DFT results

We ran HSE06 hybrid DFT on a missing Si atom complexed with an O interstitial in 4H-silicon carbide (4H polytype, charge +1, spin 1/2, on the hexagonal site of Si, about Cs symmetry, nucleus: C with 4 Si at 1.88 to 1.89 Å, 2.89 Å from the atom with the most spin) (remark: a lower, rearranged state exists) and found that its ¹³C hyperfine A-tensor eigenvalue closest to zero is 11.3 MHz, its ¹³C hyperfine tensor eigenvalue with the second-largest absolute value is 11.5 MHz, its largest-magnitude principal value of the ¹³C hyperfine tensor is 24.3 MHz and its core polarisation term of the ¹³C isotropic HFCC is -4.25 MHz. When F on a lattice site in diamond (carbon) (charge 0, spin 3/2, about C3v symmetry, nucleus: C with 4 C at 1.54 to 1.55 Å, 2.52 Å from the atom with the most spin, mean of 3 alike) is calculated with HSE06 hybrid DFT (remark: a state with opposed spins is lower; not HSE06's ground state), the ¹³C hyperfine A-tensor eigenvalue closest to zero is 6.62 MHz, the ¹³C hyperfine tensor eigenvalue with the second-largest absolute value is 7.74 MHz, the largest-magnitude principal value of the ¹³C hyperfine tensor is 8.41 MHz and the core polarisation term of the ¹³C isotropic HFCC is -0.75 MHz.